First-principles data

A neutral yttrium monovacancy (V$_\text{Y}$) in YCu$_{2}$As$_{2}$ in P$\bar{3}$m1 (30-atom supercell) was studied in rev-vdW-DF2, where its N(E) within ~0.4 eV of E$_{F}$ equals 0.519 states/eV per atom. Within PBEsol+U, the YCuO$_{3}$(100) surface in Pnma (12.4 Å thick film) is found to have a computed energy band gap of 0.28 eV. Within DFT (PBEsol), the MnCu$_{3}$Al$_{4}$(110) surface in P4/mmm (10.3 Å thick film) is found to have a spin polarization near E$_{F}$ of -14.19 % and a highest spin magnetic moment among all atomic sites of 2.829 Bohr magnetons. Within HSE06 hybrid DFT, the (100) surface of Sc3CAs in Cmcm (5.3 Å film) (remark: doubtful: it includes the strain energy of another functional's geometry) is found to have a surface energy γ of 1.79 J/m². the Mg$_{6}$Pd$_{2}$Zn(11$\bar{2}$0) surface in P$\bar{3}$m1 (9.2 Å thick film) was studied in rev-vdW-DF2 (remark: doubtful: it includes the strain energy of another functional's geometry), where its surface energy γ equals 0.88 J/m². A neutral silicon monovacancy (V$_\text{Si}$) in Sr$_{2}$Mg$_{2}$SiGe in P4mm (24-atom simulation cell, with respect to the elemental phases) was studied in DFT (PBEsol), where its formation energy E$_{f}$ equals 2.17 eV. A neutral lanthanum-on-indium antisite defect (La$_\text{In}$) (12-fold site) in LaCoIn$_{5}$ in P4/mmm (28-atom simulation cell, with respect to the elemental phases) was studied in AM05 (remark: doubtful: it includes the strain energy of another functional's geometry), where its formation energy E$_{f}$ equals 0.97 eV. the NaNiO$_{2}$(010) surface in P2$_{1}$/c (6.0 Å thick film) was studied in DFT (PBEsol), where its surface energy γ equals 1.10 J/m². A neutral cobalt-on-nickel antisite defect (Co$_\text{Ni}$) in Co$_{5}$Ni$_{2}$Al$_{7}$ in C2/m (28-atom supercell) was studied in r2SCAN meta-GGA, where its N(E) within ~0.4 eV of E$_{F}$ equals 0.364 states/eV per atom, its spin polarization near E$_{F}$ equals 40.33 %, its net magnetic moment of the simulation cell (spin only) equals 5.623 Bohr magnetons and its highest spin magnetic moment among all atomic sites equals 0.798 Bohr magnetons. the Fe$_{3}$Pt$_{2}$(001) surface in I4/mmm (9.2 Å thick film) was studied in r2SCAN meta-GGA, where its magnetization M equals 2.08 μB per atom. Within MVS, the ScHfIrPd(110) surface in F$\bar{4}$3m (11.5 Å thick film) is found to have a computed energy band gap of 0.00 eV. Cs2I3BrF2 in I4mm was studied in PBEsol+D3(BJ) (remark: doubtful: it includes the strain energy of another functional's geometry), where its E$_{form}$ equals -1.65 eV/atom. Within SevenNet-0 (machine-learned potential), the Ni$_{6}$Cu$_{5}$Al(001) surface in Immm (5.3 Å thick film) is found to have a surface energy γ of 1.77 J/m². A neutral cesium monovacancy (V$_\text{Cs}$) (8-fold site) in Cs$_{3}$AgF$_{4}$ in Immm (32-atom supercell) was studied in DFT (PBEsol), where its net magnetic moment of the simulation cell (spin only) equals 1 Bohr magnetons and its highest spin magnetic moment among all atomic sites equals 0.262 Bohr magnetons. the Si$_{2}$CSn(100) surface in Fmm2 (16.5 Å thick film) was studied in HISS, where its computed energy band gap equals 1.42 eV. Within r²SCAN+D3(BJ)-ATM, the Ag$_{2}$AuGaF$_{6}$(010) surface in C2/m (12.8 Å thick film) is found to have a valence band maximum below the vacuum level of 6.71 eV.